Computed values

formula  system  functional  remark  transition-state H-N distance of the reacting pairs, shorter of the two [Å]  TS H···N distance, longer reacting contact [Å]  transition-state Hf-N distance of the reacting pairs, shorter of the two [Å]  TS Hf···N distance, longer reacting contact [Å]
amorphous HfO2 film surface with an areal OH density of 6.7/nm²  reaction [C6H5N]H* + Hf(NMe2)4 → [C6H5N]Hf(NMe2)3* + HNMe2 (Hf(NMe2)4 = tetrakis(dimethylamido)hafnium) at a full inhibitor layer of aniline (bound by aniline + OH* → C6H6N* + H2O; 4.2 per nm²), less one molecule per cell,, 1.19 nm² cell  r2SCAN+rVV10  one patch of a glass that a learned potential made  1.18  1.46  2.20  4.00